crystal & symmetry & system & theory & remark & result \\
\hline
AgAl$_6$ & R-3m & neutral silver-on-aluminum antisite (AgAl) (site 1 of 3), 28-atom supercell, Ag-rich conditions & DFT-HSE06 & doubtful: it includes the strain energy of another functional's geometry & defect formation energy 0.23 eV \\
Ti$_5$MnIr$_6$ & P2/m & (0 0 1) surface, film thickness 19.8 Å & DFT-HSE06 & not the ground state & computed E$_{gap}$ 0.00 eV \\
In$_6$Al$_2$Pd$_2$Ce & C2/m & - & DFT-PBEsol & - & density 7.807 g/cm^3; mean distance to the closest neighbouring atom 2.670 angstrom; lattice parameter along the a axis 12.28 angstrom; b 4.732 angstrom; cell length c 9.518 angstrom; ∠(a, c) of the conventional cell 122.6 degrees \\
MgNiSi & P4/nmm & - & DFT-PBEsol & without LO-TO splitting & top zone-centre optical mode 354 cm⁻¹ \\
BaTiS4 & C2/c & Nb substituting for Ti, 1 in 8 & DFT-r2SCAN & - & total spin moment m$_s$ of the cell 1 μB; largest single-site spin moment (m$_{max}$) 0.474 μB \\
Na$_2$Al$_2$SSe$_3$ & C2 & tin substitutional on aluminum (SnAl), 1 of 8 replaced & DFT-HSE06 & - & lattice parameter along the a axis 11.42 angstrom; b 6.578 angstrom; cell length c 6.598 angstrom; ⟨d⟩ from the doped site to its 4 NNs 2.654 angstrom; relative variation of the volume per atom 1.039 % \\
In2GaAlTe4 & C2 & (100) surface, 10.5 Å film & DFT-PBEsol & doubtful: the cells may differ in a second way, such as a distortion that only some of them made, so their differences needn't come from the stated change & electron affinity χ 4.87 eV \\
TiPdSi & Pnma & Zn substituting for Pd, 12.5% Zn & DFT-HSE06 & - & computed energy of the lowest unoccupied state relative to the highest occupied state 0.000 eV \\
Pd$_2$Au$_4$In$_3$ & C2/c & (0 0 1) surface, film thickness 5.1 Å & DFT-r2SCAN & - & specific surface energy 0.71 J/m^2 \\
ScAlGe & C2/m & (1 0 0) surface, film thickness 16.4 Å & HSE12+SOC & - & electron work function 3.50 eV \\
CoPtNi$_2$Al$_4$ & P4mm & (1 1 0) surface, film thickness 8.1 Å & DFT-HSE06 & - & computed E$_{gap}$ 0.00 eV \\
Pt$_4$S$_2$Se$_3$Te$_3$ & - & bromine substitutional on tellurium (BrTe) (site 1 of 3) in a sheet, 1 of 6 replaced & SCAN+rVV10 & doubtful & electron work function 4.18 eV \\
TaMn2Ga & Fm-3m & Nb substituting for Ta, 1 in 8 & SCAN+rVV10 & doubtful: it includes the strain energy of another functional's geometry & ΔE$_{sub}$ -0.15 eV \\
TaSn$_2$ & Fddd & (0 1 0) surface, film thickness 9.8 Å & DFT-PBEsol & - & density of electronic states g(E) within roughly 0.2 eV on either side of the Fermi level 0.663 states/eV per atom \\
PbB$_4$O$_7$ & Pmn2$_1$ & phosphorus substitutional on oxygen (PO) (site 1 of 4), 1 of 28 replaced & DFT-HSE06 & - & lattice parameter along the a axis 11.27 angstrom; b 4.485 angstrom; cell length c 4.238 angstrom; ⟨d⟩ from the doped site to its 2 NNs 1.927 angstrom; relative variation of the volume per atom 4.247 % \\
CuBSTe & I2$_1$2$_1$2$_1$ & - & HSE03+SOC & - & hole effective mass (harmonic mean over directions) 0.395 m_e; isotropic shear modulus μ (Hill approximation) 44.07 GPa; Hill-averaged Young's modulus 111.9 GPa; ω$_{max}$(Γ) of the simulation cell 640.6 cm⁻¹; isotropic Poisson ratio (VRH) 0.270; longitudinal sound speed in the polycrystalline material 5.054 km s⁻¹ \\
Hf$_4$GePN$_2$ & P-6m2 & - & DFT-r2SCAN & - & V/N 14.9 Å³/atom \\
Ba2Se3 & I41md & As substituting for Se (5-fold site), 1 in 18 & DFT-PBEsol & doubtful: it relaxed to a cell whose proportions differ from the given one's by over 8% & total spin moment m$_s$ of the cell 1 μB; largest single-site spin moment (m$_{max}$) 0.281 μB \\
KHS & Cmcm & arsenic substitutional on sulfur (AsS), 1 of 8 replaced & BEEF-vdW & - & ΔE$_{sub}$ 2.70 eV \\
Ba$_3$Fe$_2$PbO$_9$ & P-3m1 & - & BLYP & - & total magnetic moment per atom 0.53 Bohr magnetons per atom \\
ordered Sb$_2$Se$_{1.5}$Te$_{1.5}$ & - & tin substitutional on antimony (SnSb) (site 1 of 4) in a sheet, dopant: Sn, 12.5% & DFT-PBEsol & doubtful & electron work function 5.04 eV \\
PrZnSbO & P4/nmm & - & HISS & - & total magnetic moment per atom 0.50 Bohr magnetons per atom \\
Sr3PtSn3 & P-1 & La substituting for Sr (15-fold site), 1 in 12 & r2SCAN+SOC & doubtful: it includes the strain energy of another functional's geometry & ΔE$_{sub}$ -0.54 eV \\
GdCoPbSi$_2$ & Fmm2 & - & DFT-PBEsol & - & isotropic Poisson ratio (VRH) 0.321; longitudinal sound speed in the polycrystalline material 4.284 km s⁻¹; transverse elastic wave velocity in the polycrystal 2.201 km s⁻¹; Debye characteristic temperature from elastic data 278.1 K \\
ScNi5 & P6/mmm & Al substituting for Ni (6-fold site), 10% Al & WC & doubtful & total spin moment m$_s$ of the cell 0.000 μB \\
VCo$_3$Ni$_3$ & P6$_3$/m & (0001) surface, film thickness 10.0 Å & DFT-r2SCAN & doubtful & computed E$_{gap}$ 0.00 eV \\
TiNi$_7$ & Fm-3m & - & DFT-PBEsol & - & density of electronic states g(E) within roughly 0.4 eV on either side of the Fermi level 1.340 states/eV per atom; degree of spin polarisation around E$_F$ -22.56 %; largest single-site spin moment (m$_{max}$) 0.422 μB \\
ZrRuAu$_2$ & P4/mmm & - & DFT-PBEsol & doubtful & density of electronic states g(E) within roughly 0.4 eV on either side of the Fermi level 0.231 states/eV per atom \\
PdAu$_2$In & I-4m2 & - & PET-OMAD-S (machine-learned potential) & - & E$_f$ -0.29 eV/atom \\
BaScAu & P4/nmm & (100) surface, 9.6 Å film & DFT-HSE06 & doubtful: it includes the strain energy of another functional's geometry & specific surface energy 0.66 J/m^2 \\
Pu3Ga & Pm-3m & (311) surface, 8.0 Å film & DFT-PBEsol & not the ground state & electron work function 3.17 eV \\
Pd4Au3Sn & I4/mmm & (100) surface, 6.3 Å film & DFT-HSE06 & doubtful: it includes the strain energy of another functional's geometry & specific surface energy 1.12 J/m^2 \\